At the PBEsol level, cubic PbBa₃F₈ (Pm-3m, no. 221) shows a theoretical density of 5.725 g/cm3, an average nearest-neighbor distance of 2.599 Å, a unit-cell edge length a of 6.070 Å, an average nearest-neighbor distance around Pb (CN = 8) of 2.584 Å and an average nearest-neighbor distance around Ba (CN = 8) of 2.644 Å.